1. Ta₃FeRh₂ intermetallic (P4/mmm, #123): GGA-PBEsol (remark: without LO-TO splitting) highest optical phonon frequency at Γ 197 cm-1
2. W₂SSe₃ (P-1, #2): rVV10 (remark: without LO-TO splitting) highest optical phonon frequency at Γ 394 cm-1